DFT results

r2SCAN gives B2 IrAl a bulk elastic modulus of 254 GPa.
MACE-MPA-0 (machine-learned potential) predicts that SnSi3 in R-3m has a bulk elastic modulus of 71 GPa.
SevenNet-l3i5 (machine-learned potential) predicts that Cu2SnSiO4 in P-3m1 has a bulk elastic modulus of 143 GPa.
PET-OMAD-S+D3(BJ) (machine-learned potential) predicts that Ti2SiN4 in I-42d has a bulk elastic modulus of 168 GPa.
SevenNet-l3i5+D3(BJ) (machine-learned potential) predicts that ScInGa2O6 in R3 has a bulk elastic modulus of 167 GPa.
RPBE gives Nb4C3N in Pm-3m a bulk elastic modulus of 289 GPa.
PBE+D3(BJ) predicts that t-tellurium has a bulk elastic modulus of 36 GPa. When it is measured, the bulk modulus is 23 GPa (298 K).
PBEsol predicts that Ga2AsSb in P-4m2 (lattice parameters set to In2AsSb values) has a bulk elastic modulus of 19 GPa.
PET-MAD-S 1.6 (machine-learned potential) gives Pt2Pd2GeSi3 in Pm a bulk elastic modulus of 155 GPa.
EAM (force field) predicts that FePtNi in Imm2 has a bulk elastic modulus of 193 GPa.
MACE-MPA-0 (machine-learned potential) gives Ta2TiCN2 in Pm a bulk elastic modulus of 244 GPa.
GFN1-xTB (tight binding) predicts that AgI in Fm-3m has a bulk elastic modulus of 59 GPa. In the lab, it shows a bulk modulus of 26 GPa (B1, 298 K, high-pressure phase, extrapolated to zero pressure, Birch-Murnaghan fit with K0' assumed 5.4, high-pressure X-ray diffraction).
PBEsol gives simple cubic tin a bulk elastic modulus of 56 GPa. When Sn (β, I41/amd) is measured, the bulk modulus is 58.2 GPa (293 K).
PET-OMAD-S (machine-learned potential) gives Al4N3P in P-43m a bulk elastic modulus of 158 GPa.
PBE+D3(BJ) gives Ta3NbS7Se in P3m1 a bulk elastic modulus of 55 GPa.
PET-MAD-S 1.6 (machine-learned potential) gives In4GaAs5 in R3m a bulk elastic modulus of 56 GPa.
PET-OMat-S (machine-learned potential) gives Sn6BiAs3 in R-3m a bulk elastic modulus of 34 GPa.
EAM (force field) gives Fe2CoPd in P4/mmm a bulk elastic modulus of 156 GPa.
SevenNet-0 (machine-learned potential) predicts that RuCo3Si8 in R-3m has a bulk elastic modulus of 162 GPa.
PBE gives gallium antimonide a bulk elastic modulus of 44 GPa. As measured, GaSb (F-43m) has a bulk modulus of 58 GPa (zincblende, low-temperature limit).
MACE-MPA-0 (machine-learned potential) gives lanthanum arsenide in P63/mmc (initially NiAs-type) a bulk elastic modulus of 64 GPa. In experiments on LaAs (Fm-3m), the bulk modulus is 92 GPa.
revPBE+D3 predicts that Sr2CaO3 in P-3m1 has a bulk elastic modulus of 91 GPa.
PET-OMat-S (machine-learned potential) predicts that ZrPdNi2Si4 in Pm has a bulk elastic modulus of 137 GPa.
PBEsol gives LaLuF6 in P2/m a bulk elastic modulus of 77 GPa.